crystal; symmetry; system; functional; remark; result; expt.
Ni8CuRhAl10; I4/mmm, #139; -; MACE-MPA-0 (machine-learned potential); -; volume 12.3 Å³/atom; -
Ti2MoCu; Fm-3m, #225; -; PET-OMAD-S (machine-learned potential); -; volume 14.5 Å³/atom; -
Hf2TiO6; P42/mnm; -; MACE-MPA-0 (machine-learned potential); -; "elastic constant C44 102.1 GPa; Poisson's ratio (Hill average) 0.292"; -
In2S3; Cm, #8; 2D slab, thickness 1 layer; HSE06+D3; -; theoretical smallest direct gap 2.708 eV; bulk In2S3 (β, I41/amd): smallest direct gap 2.03 eV (300 K, optical)
Ti6VRh5; C2/m; Ni substituting for Rh (next to 4 Rh, 8 Ti and 2 V), 1 in 15; HSE12s; -; density of states within about 0.4 eV of the Fermi level 0.504 states/eV per atom; -
HfGe3Si2N8; R3m; neutral N vacancy (next to 2 Ge and 2 Si), 28-atom cell, from the pure elements; BEEF-vdW; doubtful: it includes the strain energy of another functional's geometry; defect formation energy 3.04 eV; -
Fr4HfTe4; I-42m, #121; (110) face, 16.4 Å thick film; r2SCAN; -; electron affinity 1.59 eV; -
FeCo4Ir7; P2/m, #10; -; PBEsol; -; net moment 0.44 μB/atom; -
Sr2Ca2MgCdP4; Cm, #8; -; PET-OMat-S (machine-learned potential); -; volume 25.3 Å³/atom; -
CsCrI3; Pbcn, #60; -; PBEsol; -; largest spin moment on one atom 3.726 μB; CsCrI3 (β, Pbcn): ordered moment 3.16 μB (for Cr, 1.2 K, neutron diffraction)
NbNi8; I4/mmm, #139; (100) face, 3.7 Å thick film; r2SCAN; doubtful; work function 4.45 eV; -
CoNi4Pd; P4/mmm, #123; -; HSE06; -; theoretical band gap 0.00 eV; -
Cd2Zn2S3Se; P3m1; -; r2SCAN; -; volume 23.2 Å³/atom; -
La4N2O3; C2/m, #12; (010) face, 3.7 Å thick film; HSE06; -; theoretical band gap 2.12 eV; -
MgHf2C; R3m, #160; (11-20) face, 9.8 Å thick film; r2SCAN+SOC; -; work function 3.34 eV; -
La3AuAg3; Imm2, #44; -; optPBE-vdW; -; theoretical band gap 0.00 eV; -
Zr2TiSe3Te3; Cm, #8; 2D slab, 2-layer slab; HSE06+D3(BJ); -; work function 4.98 eV; -
RuPt5; P4/mmm, #123; (101) face, 8.0 Å thick film; v2-sregTM; -; theoretical band gap 0.00 eV; -
HfZr2Se2Te4; Cm, #8; 2D slab, 2-layer slab; rVV10; -; density of states within about 0.2 eV of the Fermi level 0.235 states/eV per atom; -
orthorhombic YAlO3; -; Ta substituting for Y, 1/8 substitution; HSE06; doubtful; largest spin moment on one atom 1.121 μB; -
Mn2ZnO6; P-31m, #162; (10-11) face, 11.9 Å thick film; PBEsol; -; "density of states within about 0.2 eV of the Fermi level 0.348 states/eV per atom; spin polarisation near the Fermi level 99.82 %; largest spin moment on one atom 2.106 μB"; -
Zr3AlO; Cmcm, #63; -; PBEsol; -; volume 16.8 Å³/atom; -
Y2GeMoO8; I-4; In substituting for Ge, 1 in 4; r2SCAN; -; "theoretical widest gap near the Fermi level 2.470 eV; theoretical gap between filled and empty levels 0.000 eV"; -
U3O8; Cmmm, #65; (100) face, 6.9 Å thick film; r2SCAN; -; surface energy 0.59 J/m2; -
CaYRhPd; F-43m, #216; neutral Pd vacancy, 32-atom simulation cell, with respect to the elemental phases; LDA; doubtful: it includes the strain energy of another functional's geometry; defect formation energy 1.42 eV; -
Si2S3O; C2, #5; -; HSE06; -; "shear modulus (Hill average) 25.78 GPa; Young's modulus (Hill average) 60.44 GPa; energy of mixing from SiS2 and SiO2 in the I-42d structure 73.04 meV/atom; Poisson's ratio (Hill average) 0.172; longitudinal speed of sound in a polycrystal 5.387 km/s; transverse speed of sound in a polycrystal 3.389 km/s"; -
trirutile Ta2VO6; -; W substituting for Ta, 1/8 substitution; PBEsol; "not the ground state; doubtful: the moment doesn't fit the electron count, so bands are partly filled on this k-mesh"; "net spin moment of the cell 10.1 μB; largest spin moment on one atom 1.850 μB"; -
Ti5CN4; I4/mmm; neutral C vacancy, 50-atom cell, from the pure elements; r2SCAN+rVV10; -; defect formation energy 1.25 eV; -
CaGe2; P-3m1; -; r2SCAN; -; "lattice constant a 3.985 Å; lattice constant c 20.64 Å"; -
chalcopyrite CuGaS2; -; Zr substituting for Cu, 1/8 substitution; MS0; doubtful: the moment doesn't fit the electron count, so bands are partly filled on this k-mesh; "net spin moment of the cell 1.667 μB; largest spin moment on one atom 0.933 μB"; -
Sc2TiB6; P-31m, #162; Zr substituting for Sc, 1/12 substitution; MS0; doubtful: it includes the strain energy of another functional's geometry; substitution energy -0.47 eV; -
Sr5Pb3F; Fmmm, #69; neutral F self-interstitial, 36-atom simulation cell, with respect to the elemental phases; PBEsol; -; defect formation energy -4.42 eV; -